[r2SCAN+rVV10] Ge adatom on free-standing monolayer 2H-MoTe2 (remark: not checked against measurements): formation energy when neutral (from diamond-structure Ge) = 2.73 eV
[HSE] 2C_S (adjacent sites, opposite S planes) in freestanding 1L 2H-MoS2 (remark: not checked against measurements): formation energy when neutral (from graphite and α-S) = 7.50 eV
[HSE] Pb on W's site in free-standing monolayer 2H-WSe2 (remark: a lower bound, as the guest's own compounds aren't counted; not checked against measurements): E^f(q = 0) at the W-rich limit, Pb chemical potential set by bulk fcc Pb = 5.75 eV, E^f(q = 0) at the Se-rich limit, Pb chemical potential set by bulk fcc Pb = 3.80 eV
[HSE] B-site gallium with a neighboring hydrogen adatom in a substrate-free single layer of h-BN (remark: depends on the cell's size; a lower bound, as the guest's own compounds aren't counted; not checked against measurements): formation energy when neutral (B-rich, with Ga from solid Ga and H from H2 gas) = 4.73 eV, formation energy when neutral (N-rich, with Ga from solid Ga and H from H2 gas) = 2.06 eV